Simulation summary

LaFeTe3 in Pm-3m by WC => net magnetic moment μ 0.55 μB per atom
MnNi2Co in P3m1 by r2SCAN meta-GGA => net magnetic moment μ 1.54 μB per atom
KCoZrF7 in Cmcm by PBE+U => net magnetic moment μ 0.30 μB per atom
Mg4Ni6SbO12 in P1 by r2SCAN meta-GGA => net magnetic moment μ 0.00 μB per atom
TiNbO4 in I-4m2, +1.6% axial strain along [110] at fixed cross-section by r2SCAN meta-GGA => net magnetic moment μ 0.13 μB per atom
MoSn3S8 in R-3m by RPBE (remark: doubtful: the run may have ended in a false, metastable or unconverged electronic or spin state) => net magnetic moment μ 0.00 μB per atom
manganese gallium nitride in Pm-3m by DFT (PBE) => net magnetic moment μ 0.55 μB per atom
RuCo in Cmmm by DFT-LDA => net magnetic moment μ 1.05 μB per atom
FeNi2Ge in P4/mmm by LDA (VWN) (remark: not the ground state) => net magnetic moment μ 0.57 μB per atom
TaNbMo2Co8 in P3m1, +2% uniaxial strain along [1-100] by r2SCAN meta-GGA (remark: doubtful) => net magnetic moment μ 1.23 μB per atom
CuFeVO4 in C2221 by r2SCAN meta-GGA => net magnetic moment μ 0.00 μB per atom
Cr2HfCN2 in I4/mmm by DFT (PBEsol) (remark: not the ground state) => net magnetic moment μ 0.81 μB per atom
CuFeSeTe in Pmm2, +1.6% biaxial strain in the (001) plane by DFT-LDA => net magnetic moment μ 0.00 μB per atom
Ca2CoAs2O8 in C2/m by PBE+U => net magnetic moment μ 0.00 μB per atom
MnCdZn2O4 in Pm, lattice parameters set to MgCdZn2O4 values by DFT (PBE) => net magnetic moment μ 0.61 μB per atom
PbTi2ZrO6 in P4/mmm by DFT (PBEsol) => net magnetic moment μ 0.05 μB per atom
Pd3Ni4 in R3m, ferromagnetic order by DFT (PBEsol) => net magnetic moment μ 0.50 μB per atom
LaScMn2O6 in P-3m1 by DFT (PBEsol) => net magnetic moment μ 0.80 μB per atom
vanadium dichloride in C2/m, +1.5% isotropic strain within the (001) plane by PBE+D3(BJ) => net magnetic moment μ 0.00 μB per atom
ScTiGa2O6 in R3 by DFT (PBEsol) => net magnetic moment μ 0.10 μB per atom
La2Co3 in Cmce by r2SCAN+rVV10 => net magnetic moment μ 0.49 μB per atom
L12 Ni3Fe, +2% isotropic strain within the (001) plane by DFT-LDA => net magnetic moment μ 1.15 μB per atom; vs experiment: unstrained Ni3Fe (Cu3Au type, Pm-3m): saturation moment per atom 1.2 μB (0 K, ordered state)
barium manganite in R3m, +1.5% isotropic strain within the (0001) plane by HSE06 hybrid DFT => net magnetic moment μ 0.20 μB per atom
TiTa2NbCo8 in R3m, uniaxial strain ∥ [0001]: +0.8% by DFT (PBEsol) => net magnetic moment μ 0.13 μB per atom